DFT results

compound & space group & case & method & remark & result \\
\hline
Si & - & point defect Nb(i), charge +2, spin 3/2, about Td symmetry, nucleus: Si with 4 Si at 2.34 to 2.44 Å and 1 Nb at 2.49 Å, 2.49 Å from the atom with the most spin, mean of 4 alike & PBEsol on HSE06 geometries & sensitive to the k-mesh & net spin on the atom (in its Voronoi cell) 0.065 electrons \\
the gas-phase oxidative addition Ru(PhEt) + NH3 → RuH(PhEt)(NH2) & - & PhEt: ethylbenzene & transition-state theory with Eckart tunneling on PBE0-D3(BJ)//ωB97X-D3(BJ) (ωB97X-V for some structures) & the same calculation in ωB97M-V missed its lab check on rates; needs a change of spin, so may be far slower; may be far slower at low pressure & log10 of the rate constant in cm³ molecule⁻¹ s⁻¹ (100 °C, triplet path, high-pressure limit) -13.9; log10 of the rate constant in cm³ molecule⁻¹ s⁻¹ (200 °C, triplet path, high-pressure limit) -13.7; log10 of the rate constant in cm³ molecule⁻¹ s⁻¹ (300 °C, triplet path, high-pressure limit) -13.5; log10 of the rate constant in cm³ molecule⁻¹ s⁻¹ (400 °C, triplet path, high-pressure limit) -13.4 \\
gas-phase reaction CoCp2 → CoCp + Cp & - & - & PBE0-D3(BJ) & a ground state's spin is unsure & shortest Co-C distance to the leaving ligand in the reactant 2.072 Å; longest Co-C distance to the leaving ligand in the reactant 2.133 Å; total Wiberg-Mayer bond order to the leaving ligand 1.24; Bader charge on the leaving ligand in the reactant -0.38 e; electronic dissociation energy to unrelaxed fragments 381 kJ/mol \\
amorphous oxide with a metal composition of In:Ga:Zn = 4:2:3 & - & O atom (of a hydroxyl; neighbours In at 2.08 Å (which has 6 O), In at 2.20 Å (5 O); H at 0.971 Å; 0.97 Å from the defect) at interstitial H (charge +1; as a hydroxyl; nearest metals Ga at 2.4 Å, Zn at 2.5 Å, In at 2.5 Å, Zn at 2.7 Å and In at 2.7 Å), 1 eV broadening, energy scale calibrated to ZnO's measured peak & r²SCAN with half a core hole & not checked against measurements; a learned potential made the glass & peak cross-section of the O K-edge absorption (1st of 2 peaks) 0.80 Mb; peak cross-section of the O K-edge absorption (2nd of 2 peaks) 1.09 Mb \\
PdTa2Se6 & C2/m, no. 12 & r2SCAN structure, axes b < c < a & LAK + Boltzmann transport with a constant mean free path & the same calculation in r2SCAN missed its lab check; without dispersion, so weakly bound layers or chains may lie too far apart; the mean Hall coefficient's sign depends on the scattering that is assumed; so anisotropic that a polycrystal's value can lie far from the mean; numerically unsure, as it hardly conducts in one direction & ordinary weak-field Hall coefficient at 295 K (negative if electron-like) (averaged over directions) -72.3 ×10⁻¹⁰ m³/C \\
4H-SiC (P63mc) with Te on 2.08% of the C sites (1.0×10²¹ cm⁻³) & - & periodic array of neutral dopants, site beside 4 Si (hexagonal), at the undoped r2SCAN lattice, site symmetry m, no spin-orbit coupling & LAK on r²SCAN geometries & not checked against measurements; another form is close in energy, and other methods may prefer it & shift on doping of the lowest level into which the valence band edge splits -0.384 eV; spectral weight of the lowest level into which the valence band edge splits 14 %; shift on doping of the second-lowest level into which the valence band edge splits 0.061 eV; spectral weight of the second-lowest level into which the valence band edge splits 45 %; shift on doping of the third-lowest level into which the valence band edge splits 0.230 eV; spectral weight of the third-lowest level into which the valence band edge splits 31 % \\
α-quartz SiO2 & - & nearest-neighbor H(i)–Al(Si) pair, charge -1, spin 1/2, about C1 symmetry, nucleus: O with 1 Si at 1.57 Å and 1 Al at 1.73 Å, 2.42 Å from the atom with the most spin & DD-PBE0 on HSE06 geometries & this charge is never the stable one & isotropic ¹⁷O hyperfine coupling a -12.0 MHz; axial ¹⁷O hyperfine coupling b (A∥ = a + 2b) -5.41 MHz; quadrupole coupling eQVzz/h of ¹⁷O -3.77 MHz; net spin on the atom (in its Voronoi cell) 0.027 electrons \\
W & Im-3m & Os on W's site & RPBE + defect scattering theory & - & residual resistivity in the dilute limit 3.04 μΩ cm per at.% \\
the gas-phase dissociative ionization e⁻ + Mo(O)EtCl → MoEtCl⁺ + O + 2 e⁻ & - & - & PBE0-D3(BJ)//ωB97X-D3(BJ) & not checked against measurements; a ground state's spin is unsure & thermochemical threshold energy at 0 K 13.63 eV \\
5-fold site of α-AlF3(01-12) & - & reaction Al* + 3 F* + 2 SiCl4(g) → Al vacancy + AlFCl2(g) + 2 SiFCl3(g) at a top Al atom (originally bonded to 5 F), 1.92 nm² cell & rev-vdW-DF2//r²SCAN+rVV10 & r2SCAN+rVV10 missed its lab check on which materials etch & overall reaction energy per atom removed 4.28 eV \\
4-atom Ag cluster on the bare GaAs(110) surface & - & lowest heaped or upright form & r²SCAN+rVV10 & - & shortest Ag-Ag distance within the cluster 2.61 Å; shortest distance to a surface As atom 2.50 Å; net Bader charge on the cluster 0.07 e; net Hirshfeld spin moment on the cluster 0.0 μB; adhesion energy against the free cluster frozen in this shape (positive if bound) 3.73 eV \\
GaN (wurtzite), Y content 33.3% of cation sites & - & (0001) film at +1% biaxial strain, one quasi-random Ga32Y16N48 cell & DFT-PBEsol & not checked against measurements & static permittivity perpendicular to c (at fixed strain) 12.43; static permittivity along c (at fixed strain) 16.78 \\
Co & P6_3/mmc, no. 194 & suspended (10-10)-oriented film, 1.06 nm in thickness,, 10 atomic layers, both faces Co-terminated and cut 0.71 Å above the next layer & RPBE on rescaled PBEsol geometries & this method missed its lab check on elements' work functions & work function 4.53 eV \\
ordered Hf0.5Zr0.5O2 & Pc, no. 7 & point defect Co(Hf), net spin 3 μB at charge -2 and 2 μB at charge -3 & DD-r²SCAN & the host itself traps this carrier about as well & transition level above valence band (-2/-3) 6.01 eV; transition level below conduction band (-2/-3) 0.32 eV \\
pristine AlN (10-10) facet & - & Cl atom (in Cl3Si; bonded to Si; one of 2 alike) of reacted SiCl4 (split into Cl3Si (on Al and N) and Cl (on Al)), coverage 1.08 per nm² & HSE06 ΔSCF on r²SCAN+rVV10 geometries & not checked against measurements; other products may be lower & core-level Cl 2p3/2 binding-energy shift (relative to Cl bonded to Si in gaseous SiCl4) -1.83 eV \\
silicon oxycarbide (amorphous, 9 at% C, 0 at% H, model formula Si42C10O64) & - & one H2O molecule, at one cell's lowest site, centred 2.29 Å from the nearest atom of the undisturbed glass, closest contact O to Si 1.96 Å, at rest & r²SCAN+rVV10 & the glass is a bond-switching model; for the intact gas, which may also react with the glass & Bader charge of the molecule 0.03 e; longest bond length in the molecule 0.976 Å; largest displacement of an atom of the glass 0.28 Å; strain energy of the glass 0.82 eV \\